DFT (LDA) predicts that Rb₂NaRhF₆ (Fm-3m, no. 225) has a conduction-band effective mass of 1.81 m₀.

Measurements on unstrained SrO (Fm-3m) find an electron mass of 0.77 m_e (polaron, Hall mobility). DFT (LDA) gives rock-salt SrO (Fm-3m) (+1.5% biaxial strain in the (001) plane) a conduction-band effective mass of 0.49 m₀.

DFT (LDA) gives AlB₂N₂P (I-4m2, no. 119) a conduction-band effective mass of 0.34 m₀.

In experiments on unstrained ZnSe (zincblende, F-43m), the electron mass is 0.14 m_e. r²SCAN+D3(BJ) gives zinc-blende ZnSe (F-43m, no. 216) (-0.75% (001) biaxial strain) a conduction-band effective mass of 0.13 m₀.

WC predicts that Ba₂AsCl (R-3m, no. 166) has a conduction-band effective mass of 0.43 m₀.

In experiments on unstrained ZnO (P63mc), the electron mass is 0.23 m_e (single crystal, bare mass, nearly isotropic, cyclotron resonance). PBE+D3(BJ) gives zincite (zinc oxide) (+2.4% (0001) biaxial strain) a conduction-band effective mass of 0.16 m₀.

DFT (LDA) gives B₃N₂P (I-4m2, no. 119) a conduction-band effective mass of 0.41 m₀.

Experiment gives GaAs (F-43m) an electron mass of 0.067 m_e (bulk). PBE+D3(BJ) gives zinc-blende GaAs (F-43m) a conduction-band effective mass of 0.02 m₀.